HSE06 + SOC run on CdSe/CdS0.625Te0.375 on ZnTe(001) finished: conduction band discontinuity ΔEc (positive if higher in CdS₀.₆₂₅Te₀.₃₇₅) = 0.212 eV, valence band discontinuity ΔEv (positive if higher in CdSe) = -0.309 eV, calculated bandgap of CdSe = 1.38 eV, calculated bandgap of CdS₀.₆₂₅Te₀.₃₇₅ = 1.28 eV
HSE06 + SOC run on Si₁₋ₓGeₓ (x = 0.90625)/Ge₁₋ₓSnₓ (x = 0.125) heterojunction, strained to Ge (110) finished: conduction band discontinuity ΔEc (positive if higher in Ge₀.₈₇₅Sn₀.₁₂₅) = -0.153 eV, valence band discontinuity ΔEv (positive if higher in Si₀.₀₉₃₇₅Ge₀.₉₀₆₂₅) = -0.331 eV, calculated bandgap of Si₀.₀₉₃₇₅Ge₀.₉₀₆₂₅ = 0.749 eV, calculated bandgap of Ge₀.₈₇₅Sn₀.₁₂₅ = 0.266 eV
HSE06 + SOC run on In0.5625Ga0.4375Sb/In0.25Al0.25Ga0.5Sb on In0.25Al0.75Sb(001) finished: conduction band discontinuity ΔEc (positive if higher in In₀.₂₅Al₀.₂₅Ga₀.₅Sb) = 0.293 eV, valence band discontinuity ΔEv (positive if higher in In₀.₅₆₂₅Ga₀.₄₃₇₅Sb) = 0.164 eV, calculated bandgap of In₀.₅₆₂₅Ga₀.₄₃₇₅Sb = 0.209 eV, calculated bandgap of In₀.₂₅Al₀.₂₅Ga₀.₅Sb = 0.667 eV
HSE06 + SOC run on In0.5Al0.3125Ga0.1875As/GaAs0.875Sb0.125 on InP(001) finished: conduction band discontinuity ΔEc (positive if higher in GaAs₀.₈₇₅Sb₀.₁₂₅) = -0.101 eV, valence band discontinuity ΔEv (positive if higher in In₀.₅Al₀.₃₁₂₅Ga₀.₁₈₇₅As) = -0.444 eV, calculated bandgap of In₀.₅Al₀.₃₁₂₅Ga₀.₁₈₇₅As = 1.11 eV, calculated bandgap of GaAs₀.₈₇₅Sb₀.₁₂₅ = 0.569 eV
a dielectric-dependent hybrid + SOC run on PbTiₓGe₁₋ₓO₃ (x = 0.25)/NaSbO₃ heterojunction, strained to NaNbO₃ (001) (remark: this method failed a lab check: barrier for electrons) finished: conduction band discontinuity ΔEc (positive if higher in NaSbO₃) = -0.991 eV
HSE06 + SOC run on In₀.₄₃₇₅Al₀.₅₆₂₅As₀.₂₅P₀.₇₅/In₀.₂₅Al₀.₇₅As₀.₂₅P₀.₇₅ heterojunction, strained to In₀.₁₂₅Ga₀.₈₇₅As (001) finished: conduction band discontinuity ΔEc (positive if higher in In₀.₂₅Al₀.₇₅As₀.₂₅P₀.₇₅) = -0.159 eV, valence band discontinuity ΔEv (positive if higher in In₀.₄₃₇₅Al₀.₅₆₂₅As₀.₂₅P₀.₇₅) = 0.00553 eV, calculated bandgap of In₀.₄₃₇₅Al₀.₅₆₂₅As₀.₂₅P₀.₇₅ = 2.05 eV, calculated bandgap of In₀.₂₅Al₀.₇₅As₀.₂₅P₀.₇₅ = 1.90 eV
HSE06 + SOC run on InₓGa₁₋ₓAs (x = 0.25)/InₓGa₁₋ₓAs (x = 0.0625) heterojunction, strained to GaAs (001) finished: conduction band discontinuity ΔEc (positive if higher in In₀.₀₆₂₅Ga₀.₉₃₇₅As) = 0.165 eV, valence band discontinuity ΔEv (positive if higher in In₀.₂₅Ga₀.₇₅As) = 0.0765 eV, calculated bandgap of In₀.₂₅Ga₀.₇₅As = 0.950 eV, calculated bandgap of In₀.₀₆₂₅Ga₀.₉₃₇₅As = 1.19 eV
a dielectric-dependent hybrid + SOC run on BaHfₓTi₁₋ₓO₃ (x = 0.25)/PbSnO₃ heterojunction, strained to SrHfO₃ (001) (remark: this method failed a lab check: barrier for electrons) finished: conduction band discontinuity ΔEc (positive if higher in PbSnO₃) = 0.0471 eV